Computed values

Task: estimate the DD-PBE0 on HSE06 geometries result for Mo on In's site next to interstitial F in bixbyite In2O3 (Ia-3) (charge 0, spin 1, on the In site with 6 O at a mean 2.19 Å, about C1 symmetry, nucleus: In with 6 O at 2.11 to 2.21 Å, 3.41 Å from the atom with the most spin).
Answer: indium-115 quadrupole coupling constant eQV_zz/h 188 MHz and local spin population from Voronoi analysis 0.006 electrons